DFT results

## LaZrO2 (R-3m)
SevenNet-l3i5 (machine-learned potential) results
heat of formation: -2.56 eV per atom

## GaAuS<sub>2</sub> (I-42d), using the AgGaS<sub>2</sub> cell parameters
r2SCAN results
reciprocal of the direction-averaged inverse hole effective mass: 0.188 m_0

## CdAg<sub>2</sub>SiSe<sub>2</sub>Te<sub>2</sub> (Fmm2)
HSE06 results
average volume per atom: 28.7 Å³/atom

## InLaRb<sub>2</sub>O<sub>4</sub> (P2/m)
WC results
reciprocal of the direction-averaged inverse hole effective mass: 1.474 m_0